PBEsol gives lattice diffusion of Si in fcc Al (remark: the same calculation in r2SCAN missed its lab check) an E_m of the Si–vacancy complex on Al sites of 0.57 eV.